First-principles data

LAK on r²SCAN geometries predicts that a Ga atom (bonded to 4 O; 3.87 Å from the defect) at an O vacancy (charge +2; the missing O was bonded to 2 Ga and 1 Zn; nearest metals Ga at 2.3 Å, Zn at 2.4 Å, Ga at 2.4 Å, Ga at 3.1 Å and In at 3.5 Å) in amorphous InGaZnO4 (remark: such values missed their lab check; a learned potential made the glass) has a quadrupole coupling C_Q of ⁷¹Ga of -11.2 MHz. rev-vdW-DF2//r²SCAN+rVV10 gives the reaction Hf(py)* + 4 F* → Hf vacancy + HfF4(py)(g) (py = pyridine) at a top Hf atom (originally bonded to 6 F) on HfF₄ surface with (100) orientation (1.52 nm² cell) (remark: not checked against measurements) a desorption energy of the etch product of 3.29 eV. r2SCAN gives oxygen-vacancy–nitrogen complex near the amorphous SiO₂/amorphous InGaZnO₄ interface (model no. 2) (1.2 Å into the amorphous InGaZnO4 from interface 1) (remark: one site in one model; the glass itself may hold the carrier; an unsure charge correction; the same calculation in HSE06 missed its lab check) a transition level above valence band of amorphous InGaZnO4 (+3/+1) of 0.18 eV. r2SCAN predicts that the intrinsic stacking fault on (111) in a random fcc Cu0.917Ni0.083 alloy (without segregation) (remark: this method missed its lab check) has a fault energy of 65.4 mJ/m². PBEsol predicts that Ruddlesden-Popper Sr2TiO4 with 2 Al for Ti and 1 O vacancy in 4 formula units (lowest arrangement found, stress-free, space group Cmmm, the ideal Ruddlesden-Popper cell's axes a ≤ b) (remark: not checked against measurements) has a lattice constant a of 3.855 Å, a lattice constant b of 3.856 Å, a lattice constant c of 12.308 Å, a volume per formula unit of 91.47 Å³ and a mean bond angle at the anions that join octahedra of 180.0 degrees. CCSD(T)//ωB97X-D3(BJ) predicts that the gas-phase ion-pair formation e⁻ + Sr(allyl)2 → Sr(allyl)⁺ + allyl⁻ + e⁻ (remark: not checked against measurements) has a thermochemical threshold energy at 0 K of 6.93 eV. rev-vdW-DF2 on r²SCAN+rVV10 geometries predicts that the reaction Al-N + H2O → Al-OH + H-N of one molecule with one Al-N bond in Al₃O₃N with an amorphous structure (at one 1.87 Å bond picked for a low transition state, with the attacked Al bonded to 3 O and 1 N, and the leaving N to 4 Al at angles of 87°, 116° and 129° to the bond) (remark: not checked against measurements; a learned potential made the glass; other bonds change too; the search is unsure in glasses with a metal) has an energy of the molecule beside the bond before it reacts (relative to the free gas and the empty glass) of -0.12 eV. RPBE//rev-vdW-DF2 gives the reaction Rh(EtCp)(chd)* → Rh(cyclo[CH2CHCHCHCHCH])(EtCp)* + H* on Rh(111) (chd: 1,3-cyclohexadiene) an energy of the transition state relative to the gas-phase reactant of 1.16 eV.